DFT results

crystal & space group & theory & remark & net moment [μB/atom] \\
\hline
SrCu$_{2}$Si$_{2}$ & I4/mmm, tetragonal & r2SCAN+rVV10 & - & 0.0 \\
PtGaGe & F$\bar{4}$3m, cubic & DFT-r2SCAN & - & 0.0 \\
Ba2NbSbO6 & R3 & DFT-PBE & - & 0.0 \\
NaTlCl3 & R3 & r2SCAN+rVV10 & - & 0.0 \\
AlBO3 & Imm2 & DFT-r2SCAN & - & 0.0 \\
ScOCl & R$\bar{3}$m, rhombohedral & vdW-DF3-opt2 & - & 0.0 \\
TlPb$_{2}$S$_{2}$Cl & I4/mmm, tetragonal & r2SCAN+rVV10 & - & 0.0 \\
Ba$_{5}$H$_{2}$S$_{2}$I$_{4}$ & Cmcm, orthorhombic & DFT-r2SCAN & - & 0.0 \\
CaB$_{2}$H$_{6}$ & R$\bar{3}$, rhombohedral & DFT-r2SCAN & - & 0.0 \\
LaOsIr$_{2}$Al$_{2}$ & Cmmm, orthorhombic & DFT-r2SCAN & the magnetic order is undecided & 0.0 \\
Mo$_{2}$PH & P6$_{3}$/mmc, hexagonal & DFT-r2SCAN & - & 0.0 \\
CsClF$_{4}$ & Cmmm, orthorhombic & DFT-HSE06 & - & 0.0 \\
Ca5Hg3 & I4/mcm & DFT-r2SCAN & - & 0.0 \\
Tl2I3O3 & Cm & r2SCAN+rVV10 & - & 0.0 \\
Cr$_{2}$Ti$_{2}$CN$_{3}$ & P4/mmm, tetragonal & DFT-r2SCAN & - & 0.0 \\
Zr$_{3}$N & P6$_{3}$22, hexagonal & DFT-r2SCAN & - & 0.0 \\
CsAc$_{2}$CuSe$_{3}$S & Cmcm, orthorhombic & DFT-r2SCAN & - & 0.0 \\
ThBeAlSi$_{2}$ & P3m1, trigonal & DFT-r2SCAN & - & 0.0 \\
CaMg$_{2}$Pt$_{2}$ & I4/mmm, tetragonal & DFT-r2SCAN & - & 0.0 \\
I-Cu$_{2}$MoS$_{4}$ & I$\bar{4}$2m, tetragonal & r2SCAN+D4 & - & 0.0 \\
ZnAl2SiP4 & Pmn21 & r2SCAN+rVV10 & - & 0.0 \\
BaRh$_{2}$Ge$_{2}$ & I4/mmm, tetragonal & DFT-r2SCAN & - & 0.0 \\
KCoO$_{2}$ & R$\bar{3}$m, rhombohedral & r2SCAN+rVV10 & - & 0.0 \\
P$_{2}$TeO$_{7}$ & P$\bar{1}$, triclinic & rev-vdW-DF2 & - & 0.0 \\
Tl4SrS3 & I4/mcm & r2SCAN+rVV10 & - & 0.0 \\
NbSeS & P6$_{3}$mc, hexagonal & DFT (LDA) & - & 0.0 \\
IrTe$_{2}$ & C2/m, monoclinic & r2SCAN+rVV10 & - & 0.0 \\
Sc$_{2}$PtAu & Fm$\bar{3}$m, cubic & DFT-r2SCAN & - & 0.0 \\
NaZrTcH6 & R-3m & DFT-r2SCAN & - & 0.0 \\
K$_{3}$AlSb$_{2}$O$_{6}$ & P$\bar{3}$m1, trigonal & DFT-r2SCAN & - & 0.0 \\
LuAuPb & P6$_{3}$mc, hexagonal & DFT-r2SCAN & - & 0.0 \\
HgGaF$_{4}$ & P$\bar{1}$, triclinic & DFT-r2SCAN & - & 0.0 \\